DFT results

wet-chemical oxidation of silicon by an aqueous NH3/H2O2 mixture as modeled at the Si-Si bond of the Si(SiH3)2(OH)-SiH3 cluster, nonconcerted oxidation, 3 additional explicit H₂O, 1 M preformed etchant complex
functional: ωB97M-V/C-PCM//B3LYP-D4
remark: this method missed its lab check
G_rel of the reactant complex (RC) at 25 °C, with the infinitely separated reactants set to zero: 17.9 kJ/mol
relative Gibbs energy of TS1 (Si-O bond forming and H transfer, 25 °C, separated reactants taken as zero): 57.9 kJ/mol
free energy of the adduct intermediate relative to the isolated reactants at 25 °C: 41.1 kJ/mol
Gibbs free energy of TS2 (Si–O formation, Si–Si and O–O cleavage, H transfer) relative to the separated reactants at 25 °C: 51.5 kJ/mol
G_rel of the product complex (25 °C, reference: infinitely separated reactants): -501.0 kJ/mol

ordered Hf0.5Zr0.5O2 (No. 7), Hf vacancy (V_Hf), polar orthorhombic phase, Hf and Zr in alternate (001) planes, charge -1, spin 1/2, about C1 symmetry, nucleus: Zr with 7 O at 2.04 to 2.29 Å, 5.12 Å from the atom with the most spin
functional: PBEsol on HSE06 geometries
remark: the state is in doubt; the isotropic part lacks core polarization
b(⁹¹Zr) (axial hf coupling, A∥ = a + 2b): -0.09 MHz

e + Ta(OH)4 → OH + Ta(OH)3+ + 2e (dissociative ionization, gas phase)
functional: ωB97M-V//ωB97X-D3(BJ)
remark: not checked against measurements
reaction threshold energy from thermochemistry at 0 K: 10.71 eV

amorphous InGaZnO_x (In/Ga/Zn molar ratio 2/1/1), O atom (bonded to 1 In, 1 Ga and 1 Zn; to 1 In, 2 Ga and 1 Zn without the defect; 2.71 Å from the defect) at an O vacancy holding one H (charge +1; as H on metal; the missing O was bonded to 1 In, 1 Ga and 1 Zn; nearest metals Zn at 1.7 Å, In at 2.1 Å, Ga at 2.5 Å, Ga at 3.0 Å and Zn at 3.6 Å)
functional: HSE06 on r2SCAN geometries
remark: such values missed their lab check; a learned potential made the glass; includes a lasting rearrangement of the glass
C_Q(¹⁷O): 6.01 MHz

interstitial O in amorphous Ga-Zn oxide (Ga:Zn = 1:2), at a site where it rests at charge 0 as a peroxide ion, with O bonded to Zn at 1.92 Å, Zn at 2.08 Å, and O bonded to Ga at 1.88 Å, Zn at 2.03 Å
functional: HSE06 (relaxed in HSE06)
remark: a learned potential made the glass; not checked against measurements, and a related check on crystals missed; one site in one model; includes a lasting rearrangement of the glass
effective two-electron correlation energy (U_eff): -0.31 eV

amorphous SiBCN with 8% H (modelled as Si28B24N54C8H10), one Kr atom, at one cell's lowest site, centred 2.92 Å from the nearest atom of the undisturbed glass, closest contact Kr to H 2.93 Å
functional: rev-vdW-DF2 on r2SCAN+rVV10 geometries
remark: not checked against measurements; the glass is a bond-switching model
insertion energy (from the gas phase, negative when bound): -0.41 eV

amorphous InGaZnO_x (In/Ga/Zn molar ratio 3/1/2), O atom (bonded to 2 In and 1 Ga; 3.53 Å from the defect) at an O vacancy holding two H (charge +2; as one H on metal and a hydroxyl; the missing O was bonded to 4 In; nearest metals In at 2.0 Å, In at 2.2 Å, In at 2.3 Å, In at 2.5 Å and Ga at 3.5 Å)
functional: r2SCAN
remark: such values missed their lab check; a learned potential made the glass; includes a lasting rearrangement of the glass
C_Q(¹⁷O): 5.17 MHz
asymmetry parameter of the nuclear quadrupole interaction: 0.51

pair of neutral Ca and Sr atoms in vacuum, most stable electronic state found
functional: scalar-relativistic r2SCAN
E(HOMO) at a distance of 1.2 Å: -2.89 eV
E(HOMO) at a distance of 1.3 Å: -2.77 eV
E(HOMO) at a distance of 1.4 Å: -2.60 eV
E(HOMO) at a distance of 1.5 Å: -2.69 eV
E(HOMO) at a distance of 1.6 Å: -2.50 eV
E(HOMO) at a distance of 1.8 Å: -2.10 eV

Li5Ni3N3 (No. 189)
functional: r2SCAN + Boltzmann transport
remark: this method missed its lab check
electrical resistivity due to phonon scattering at 373 K, current along a: 70.2 μΩ-cm
electron-phonon resistivity at 373 K along [001]: 1.27 μΩ-cm
ρph,avg at 373 K (average over directions): 3.68 μΩ-cm

freestanding (001)-oriented monoclinic HfO2 (P21/c) thin film with a thickness of 12 cation layers, no adsorbates
functional: one-shot HSE06 on r2SCAN+rVV10 orbitals and geometries
remark: this method missed its lab check; the k-mesh can miss a band edge
IE from the bulk valence band edge (two-face mean): 8.48 eV

amorphous InGaZnO_x (In/Ga/Zn molar ratio 1/2/1), Ga atom (bonded to 4 O; 2.65 Å from the defect) at interstitial H (charge -1; as H on metal; nearest metals Ga at 1.5 Å, Ga at 2.7 Å, In at 2.8 Å, Ga at 3.0 Å and Ga at 3.0 Å)
functional: HSE06 on r2SCAN geometries
remark: such values missed their lab check; a learned potential made the glass; usually not the lowest form at this charge; includes a lasting rearrangement of the glass; the sign means little, as η is near 1
⁷¹Ga quadrupole coupling C_Q (eQV_zz/h): -14.9 MHz

polar Pca2₁ ZrO2 containing Sc on 6.25% of cation sites together with compensating O-site vacancies on 1.56% of O sites, (001) film, +2% biaxial strain, Zr30Sc2O63 SQS cell, single domain, axis 1 = long axis, axis 3 ∥ P (fluorite reference)
functional: PBEsol
remark: not checked against measurements
elastic tensor component C11: 248 GPa
elastic tensor component C22: 339 GPa
elastic tensor component C33: 332 GPa
elastic tensor component C23: 106 GPa
elastic tensor component C13: 76 GPa
elastic tensor component C12: 78 GPa